Simulation summary

formula	space group	method	remark	result
Y3Sc3IrGe2	Amm2	r2SCAN	-	DOS(EF) 0.48 per eV per atom
Ir₃Zn₂Ga₂	#166	r2SCAN	-	4p-projected electron count per Ga site in the occupied bands 2.3; mean energy of the filled gallium 4p states measured from the Fermi level -4.33 eV
La₂Pd₃PtAl₄	#115	r2SCAN	-	cell volume per atom 19.7 A^3/atom
TiNi₁₄Sb	#123	r2SCAN	-	ΔHf -0.09 eV/atom
WAlB₄	#71	r2SCAN	-	average QTAIM charge of W 0.97 e; average QTAIM charge of Al 2.40 e; average QTAIM charge of B -0.84 e
Zr₃NiIr₂InGa₂	#38	r2SCAN	-	interband contribution to ε2 at 0.5 eV 38; interband contribution to ε2 at 0.75 eV 22; interband contribution to ε2 at 1 eV 19; interband contribution to ε2 at 1.25 eV 35; interband contribution to ε2 at 1.5 eV 30; interband contribution to ε2 at 2 eV 24
Ca₈Pt₂Au₃	#65	r2SCAN	metallic, and in good metals electrons carry most of the heat	bulk modulus divided by modulus of rigidity 2.85; longitudinal speed of sound 3.28 km/s; vt 1.61 km/s; mean acoustic wave velocity 1.80 km/s; Debye characteristic temperature 179 K; theoretical minimum κL 0.40 W m⁻¹ K⁻¹
Cd₃In₂Te₆	#5	r2SCAN+rVV10	-	minimum Cd–Te interatomic distance 2.78 angstrom; minimum In–Te interatomic distance 2.78 angstrom
W₂Ir₉Pt	#123	r2SCAN	-	density of states at the Fermi energy including spin-orbit interaction 0.55 per eV per atom; binding energy per atom relative to free atoms (SOC included) 6.71 eV/atom
LaCu₂SiP	#107	r2SCAN	-	interband contribution to ε2 at 3 eV 16; interband contribution to ε2 at 5 eV 7.7
Al2Te5	C2/m	r2SCAN+rVV10	-	effective mass of electrons in the layer plane 0.44 m_e; electron density-of-states effective mass 0.61 m_e; NC (300 K) 1.2e+19 cm⁻³; spacing of the two lowest CBs 0.34 eV; mh* 0.51 m_e; in-plane hole effective mass m*h,∥ 0.41 m_e
Ni3Pt	Pnma	r2SCAN	-	stiffness coefficient c11 352 GPa; stiffness coefficient c12 131 GPa; stiffness coefficient c13 170 GPa; stiffness coefficient c22 351 GPa; stiffness coefficient c23 119 GPa; stiffness coefficient c33 353 GPa